Within scalar-relativistic r²SCAN, an isolated system of one neutral arsenic atom and one neutral osmium atom (in the lowest electronic state located) is found to have an E(HOMO) at a distance of 0.8 Å of -3.50 eV, an E(HOMO) at a distance of 0.9 Å of -3.71 eV, an E(HOMO) at a distance of 1 Å of -3.73 eV, an E(HOMO) at a distance of 1.1 Å of -3.82 eV, an E(HOMO) at a distance of 1.2 Å of -4.80 eV and an E(HOMO) at a distance of 1.3 Å of -4.81 eV. An O atom (bonded to 5 Zn; to 1 In and 3 Zn without the defect; 3.52 Å from the defect) at interstitial H (charge +1; as a hydroxyl; nearest metals Zn at 2.4 Å, Zn at 2.4 Å, Zn at 2.4 Å, Zn at 2.5 Å and Zn at 2.5 Å) in amorphous InZnO_x (In/Zn = 1/5) was studied in DFT-r2SCAN (remark: such values missed their lab check; a learned potential made the glass), where its nuclear quadrupole coupling constant C_Q of ¹⁷O equals -1.60 MHz and its quadrupolar asymmetry parameter η_Q equals 0.78. An O atom (neighbours Ga at 1.82 Å (which has 3 O), Ga at 1.87 Å (4 O), Zn at 1.93 Å (4 O); 2.93 Å from the defect) at an O vacancy (charge +1; the missing O was bonded to 2 In and 1 Ga; nearest metals In at 2.4 Å, In at 2.5 Å, Ga at 3.1 Å, Ga at 3.1 Å and In at 3.5 Å) in InGaZnO4 (amorphous, low density, 5.24 g/cm³) was studied in HSE06 on r²SCAN geometries (remark: not checked against measurements; a learned potential made the glass; this form is never the stable one in HSE06), where its isotropic component of the ¹⁷O hyperfine tensor equals -39.7 MHz, its smallest-magnitude ¹⁷O A-tensor principal component equals -28.7 MHz, its intermediate-magnitude principal value of the ¹⁷O hyperfine tensor equals -28.8 MHz and its principal value of A(¹⁷O) with the largest magnitude equals -61.5 MHz. the gas-phase dissociation HNEtMe → NHEt + CH3 (parent molecule: ethylmethylamine) was studied in CCSD(T)//ωB97X-D3(BJ) (remark: not checked against measurements), where its BDE(0 K) equals 3.41 eV. Within r²SCAN+rVV10, the reaction Al(acnac)* + Hacnac(g) → Al(acnac)2* + H* (on O) (acnac = 4-iminopent-2-en-2-olate) at a top Al atom (originally bonded to 3 O) on clean amorphous Al2O3 surface (cell area 1.11 nm²) (remark: not checked against measurements; a state may be metastable; crowded by its periodic images; one patch of a glass that a learned potential made) is found to have a reaction energy of the ligand uptake step of -2.13 eV. the surface step MoF5* + Si* → MoF4* + SiF* on the (110) face of molybdenum was studied in RPBE//rev-vdW-DF2, where its transition-state energy relative to the separately adsorbed reactants equals 0.75 eV. Within CCSD(T)//PBE0-D3(BJ), the gas-phase reaction BiCl3 + HF → BiFCl2 + HCl (remark: not checked against measurements) is found to have a ΔH_298K for the reaction of 33.5 kJ/mol. Within DFT-r2SCAN, Cu substituting for Ga in wurtzite GaN [P6_3mc] (minimum-energy configuration at every charge state) (remark: not checked against measurements) is found to have a trace of the relaxation volume tensor for q = -1, E_F at the VBM of 1.2 Å³, a relaxation volume (charge state -1, electron reservoir at the CBM) of -4.5 Å³, a biaxial strain coefficient of the formation energy ((001) plane, tensile strain positive) in charge state -1, Fermi energy at the valence-band maximum of -32 meV/% and a first derivative of the defect formation energy with respect to tensile strain, [100] uniaxial stress, q = -1, Fermi level pinned at the top of the valence band of -11 meV/%.